Computed values

baddeleyite-type HfO2, interstitial Ta atom, net spin 0 μB at charge +1 and 1 μB at charge 0 by r²SCAN + one-dimensional multiphonon theory with HSE06 coupling (remark: from an extrapolated curve; near or past the s-wave limit, so it only shows fast capture; such values missed their lab check badly, and real capture can be far faster) => direct non-radiative multiphonon capture cross-section for electrons at 300 K, defect initially in charge state +1 6.2e-14 cm²
4H-SiC, Si-site Mn, on the hexagonal site of Si, net spin 4 μB at charge -1 and 5 μB at charge -2 by HSE06 + one-dimensional multiphonon theory (remark: from an extrapolated curve; other routes probably dominate; such values missed their lab check badly, and real capture can be far faster) => hole-capture cross section of the -2 charge state at 300 K, direct multiphonon process 3.9e-24 cm², hole-capture cross section of the -2 charge state at 150 K, direct multiphonon process 4e-24 cm², hole-capture cross section of the -2 charge state at 450 K, direct multiphonon process 9.4e-24 cm², Cp (300 K, direct multiphonon capture, defect charge q = -2 before capture) 3.6e-17 cm³/s, local Arrhenius activation energy of the cross-section for capturing a hole at charge -2, near 300 K 0.03 eV
wurtzite AlN, N on the Al site, net spin 1 μB at charge +1 and 0 μB at charge 0 by HISS + one-dimensional multiphonon theory with HSE06 coupling (remark: from an extrapolated curve; such values missed their lab check badly, and real capture can be far faster) => hole-capture cross section of the 0 charge state at 300 K, direct multiphonon process 3.2e-16 cm²
diamond cubic Si (Fd-3m), Ta substitutional, net spin 1 μB at charge 0 and 2 μB at charge -1 by r²SCAN + one-dimensional multiphonon theory with HSE06 coupling (remark: other routes probably dominate; such values missed their lab check badly, and real capture can be far faster) => direct non-radiative multiphonon capture cross-section for electrons at 300 K, defect initially in charge state 0 3.7e-19 cm²
wurtzite GaN (P63mc), Ga-site Tc, net spin 1 μB at charge +1 and 0 μB at charge 0 by HSE06 + one-dimensional multiphonon theory (remark: other routes probably dominate; depends on where the coupling is taken; such values missed their lab check badly, and real capture can be far faster) => direct non-radiative multiphonon capture cross-section for electrons at 300 K, defect initially in charge state +1 2.2e-17 cm², direct non-radiative multiphonon capture cross-section for electrons at 150 K, defect initially in charge state +1 3.6e-17 cm², direct non-radiative multiphonon capture cross-section for electrons at 450 K, defect initially in charge state +1 1.8e-17 cm², Cn (300 K, direct multiphonon capture, defect charge q = +1 before capture) 5.6e-10 cm³/s, apparent activation energy for thermally activated electron capture, from σn(T) near 300 K, capture at charge +1 -0.01 eV
β-Si3N4, N on the Si site, net spin 1 μB at charge 0 and 0 μB at charge -1, in a metastable form at charge 0 by HISS + one-dimensional multiphonon theory with HSE06 coupling (remark: from an extrapolated curve; other routes probably dominate; such values missed their lab check badly, and real capture can be far faster) => hole-capture cross section of the -1 charge state at 300 K, direct multiphonon process 3e-16 cm²
corundum (Al2O3), Al-site Cd, net spin 2 μB at charge +1 and 1 μB at charge 0 by DD-r²SCAN + one-dimensional multiphonon theory with HSE06 coupling (remark: such values missed their lab check badly, and real capture can be far faster) => hole-capture cross section of the 0 charge state at 300 K, direct multiphonon process 4.5e-16 cm²
zinc-blende SiGe (F-43m), interstitial W, an ordered alloy, net spin 1 μB at charge +1 and 0 μB at charge 0 by r²SCAN + one-dimensional multiphonon theory with HSE06 coupling (remark: from an extrapolated curve; other routes probably dominate; such values missed their lab check badly, and real capture can be far faster) => hole-capture cross section of the 0 charge state at 300 K, direct multiphonon process 5.9e-15 cm²
monoclinic ZrO2, Zr-site Al, net spin 2 μB at charge +1 and 1 μB at charge 0 by DD-r²SCAN + one-dimensional multiphonon theory with HSE06 coupling (remark: the same atoms are lower as another defect; the host also self-traps holes; from an extrapolated curve; such values missed their lab check badly, and real capture can be far faster) => hole-capture cross section of the 0 charge state at 300 K, direct multiphonon process 1e-14 cm²
cubic diamond (C), Ge–vacancy pair (Ge_C–Va_C), net spin 1 μB at charge +1 and 2 μB at charge 0 by HSE06 + one-dimensional multiphonon theory (remark: from an extrapolated curve; other routes probably dominate; such values missed their lab check badly, and real capture can be far faster) => hole-capture cross section of the 0 charge state at 300 K, direct multiphonon process 4.3e-16 cm², hole-capture cross section of the 0 charge state at 150 K, direct multiphonon process 6e-16 cm², hole-capture cross section of the 0 charge state at 450 K, direct multiphonon process 3.8e-16 cm², Cp (300 K, direct multiphonon capture, defect charge q = 0 before capture) 6.5e-09 cm³/s, local Arrhenius activation energy of the cross-section for capturing a hole at charge 0, near 300 K -0.01 eV
bixbyite In2O3, In-site Cr, on the In site with 6 O neighbours at a mean 2.19 Å, net spin 2 μB at charge +1 and 3 μB at charge 0, in a metastable form at charge 0 by HISS + one-dimensional multiphonon theory with HSE06 coupling (remark: other routes probably dominate; such values missed their lab check badly, and real capture can be far faster) => direct non-radiative multiphonon capture cross-section for electrons at 300 K, defect initially in charge state +1 4.9e-18 cm²
InGaZnO4 (indium gallium zinc oxide) (P2/m), Ga-site Pt, with its cations ordered, net spin 1 μB at charge 0 and 0 μB at charge -1 by DD-r²SCAN + one-dimensional multiphonon theory with HSE06 coupling (remark: such values missed their lab check badly, and real capture can be far faster) => direct non-radiative multiphonon capture cross-section for electrons at 300 K, defect initially in charge state 0 2.1e-14 cm²
zinc-blende InP (F-43m), P-site Ga, net spin 2 μB at charge 0 and 1 μB at charge -1 by HISS + one-dimensional multiphonon theory with HSE06 coupling (remark: the spin is unsure; the carrier changes its orbital on the way; from an extrapolated curve; other routes probably dominate; such values missed their lab check badly, and real capture can be far faster) => hole-capture cross section of the -1 charge state at 300 K, direct multiphonon process 6.3e-20 cm²
β-Ga2O3 (C2/m), Ga-site Hg, on the Ga site with 6 O neighbours at a mean 2.00 Å, net spin 2 μB at charge +1 and 1 μB at charge 0 by HSE06 + one-dimensional multiphonon theory (remark: the host also self-traps holes; depends on where the coupling is taken; such values missed their lab check badly, and real capture can be far faster) => hole-capture cross section of the 0 charge state at 300 K, direct multiphonon process 2.2e-15 cm², hole-capture cross section of the 0 charge state at 150 K, direct multiphonon process 2.6e-15 cm², hole-capture cross section of the 0 charge state at 450 K, direct multiphonon process 2.1e-15 cm², Cp (300 K, direct multiphonon capture, defect charge q = 0 before capture) 1.4e-08 cm³/s, local Arrhenius activation energy of the cross-section for capturing a hole at charge 0, near 300 K 0.00 eV
hafnon (HfSiO4), vacant Si site, net spin 1 μB at charge -3 and 0 μB at charge -4, in a metastable form at charge -4 by HSE06 + one-dimensional multiphonon theory (remark: one charge is never the lowest (negative U); the carrier changes its orbital on the way; from an extrapolated curve; other routes probably dominate; depends on where the coupling is taken; such values missed their lab check badly, and real capture can be far faster) => hole-capture cross section of the -4 charge state at 300 K, direct multiphonon process 5.4e-20 cm², hole-capture cross section of the -4 charge state at 150 K, direct multiphonon process 9.6e-21 cm², hole-capture cross section of the -4 charge state at 450 K, direct multiphonon process 2.7e-19 cm², Cp (300 K, direct multiphonon capture, defect charge q = -4 before capture) 3.3e-13 cm³/s, local Arrhenius activation energy of the cross-section for capturing a hole at charge -4, near 300 K 0.09 eV
quartz (SiO2) (P3221), Si-site Cr, net spin 1 μB at charge +1 and 2 μB at charge 0 by DD-r²SCAN + one-dimensional multiphonon theory with HSE06 coupling (remark: from an extrapolated curve; depends on where the coupling is taken; such values missed their lab check badly, and real capture can be far faster) => hole-capture cross section of the 0 charge state at 300 K, direct multiphonon process 1.5e-17 cm²